First-principles data

Within r2SCAN+rVV10, the (0 1 2) surface plane of GaInGeTe (Pmma) is found to have a surface energy of 0.63 J/m².

Mn$_{3}$VTiZr (P$\bar{3}$m1) was studied in r²SCAN, where its magnetic moment per atom equals 0.56 μB per atom.